## low-density a-InGaZnO$_{4}$ model with ρ = 5.24 g·cm⁻³, O atom (bonded to 3 In at 2.05 to 2.16 Å), quenched structure 3, no defects
r2SCAN with semicore states results
remark: such values missed their lab check; a learned potential made the glass
¹⁷O QCC (C_Q): 5.01 MHz